DFT results

HSE06, on the structure from rev-vdW-DF2, of the electrons alone, at long wavelengths gives gallium(I) iodide (GaI) (#63) a birefringence at the HSE06 level of 0.092 and a refractive index from the HSE06 hybrid functional of 2.911. DD-r2SCANH gives BeCo2O4 (#186) a calculated band gap of 3.68 eV. DFT (r2SCAN) predicts that MgBeSiO4 (#63) has an atomic volume of 9.0 Å^3/atom. DFT (r2SCAN) predicts that KCuMgSiS4 (Pc) has a magnetic moment of 0.00 μB per atom.